DFT results

Task: estimate the DFT-r2SCAN result for Sr3Al2N4 in No. 15.
Answer: 3p orbital population per Al atom (occupied states) 0.9, Al 3p-band center vs. VBM (occupied states) -2.57 eV, 2p orbital population per N atom (occupied states) 4.7 and N 2p-band center vs. VBM (occupied states) -1.62 eV

Q: What does DFT-r2SCAN give for Zr6PtO in P-1?
A: The shear modulus of elasticity is 49.3 GPa, the elastic modulus is 129 GPa, the Poisson's coefficient ν is 0.31, the crystal density is 8.13 g cm⁻³, the bulk modulus is 113 GPa and the universal anisotropy is 0.88.